a-InGaZnO4 model prepared by cooling at 3 K/ps, Zn atom (neighbours O at 2.00, 2.01, 2.07, 2.11 and 2.12 Å; nearest metal Zn at 3.08 Å), defect-free, quenched sample 1; LAK ΔSCF on r2SCAN geometries (remark: not checked against measurements; a learned potential made the glass); core-electron binding energy shift ΔCEBE of Zn 2p from the Zn mean in the defect-free film -0.12 eV